DFT results

Task: estimate the r2SCAN result for YNi2In3 (space group P6/mmm).
Answer: ΔHf -0.29 eV/atom